Crystal  Space group  Case  Theory  Remark  Fermi contact term for ³⁵Cl [MHz]  Anisotropic ³⁵Cl hyperfine parameter b (A∥ = a + 2b) [MHz]
α-Al<sub>2</sub>O<sub>3</sub>  No. 167  Cl–Y complex (ClO–YAl), charge 0, spin 1/2, about C1 symmetry, nucleus: Cl with 3 Al at 2.12 to 2.24 Å and 1 Y at 2.44 Å, part of the defect, 2.44 Å from the atom with the most spin  r2SCAN on HSE06 geometries  this charge is never the stable one; the isotropic part lacks core polarization; in a test radical the isotropic part was over 25% off the all-electron value  22.0  -1.43
4H-SiC  P63mc  Cl on C's site next to Ti on Si's site, 4H polytype, charge 0, spin 1/2, on the quasi-cubic site of C and the quasi-cubic site of Si, about Cs symmetry, nucleus: Cl with 2 Si at 2.22 to 2.24 Å and 1 Ti at 2.41 Å, part of the defect, 2.41 Å from the atom with the most spin  PBEsol on HSE06 geometries  the ground state is unsure; the isotropic part lacks core polarization; in a test radical the isotropic part was over 25% off the all-electron value  -2.90  -0.58
monoclinic ZrO<sub>2</sub>  -  Cl–Ta complex (ClO–TaZr), charge 0, spin 1, on the O site with 3 Zr at a mean 2.09 Å, about C1 symmetry, nucleus: Cl with 1 Ta at 2.36 Å, 2 Zr at 2.44 to 2.61 Å and 3 O at 2.65 to 2.71 Å, part of the defect, 2.36 Å from the atom with the most spin  HSE06  the isotropic part lacks core polarization; in a test radical the isotropic part was over 25% off the all-electron value  -3.40  -0.94